Computed values

Compound, Case, Method, O-Ni separation at the saddle point (bond formed in the reaction) [Å], H-Cl separation at the saddle point (bond formed in the reaction) [Å], "Hydrogen-oxygen distance in the transition-state geometry, for the bond that breaks [Å]", "Cl-Ni distance at the transition state, a bond that the reaction breaks, shorter of two [Å]", "Cl-Ni distance at the transition state, a bond that the reaction breaks, longer of two [Å]", Lower bound for the TS imaginary mode (magnitude) [1/cm]
NiCl2 (10-14) surface, "ligand transfer Cl* + CF3COOH → CF3COO* + HCl, which hands CF3COO to a top Ni atom (originally bonded to 5 Cl), 1.44 nm^2 surface supercell", r²SCAN+rVV10, 2.01, 1.32, 1.82, 2.57, 2.71, 209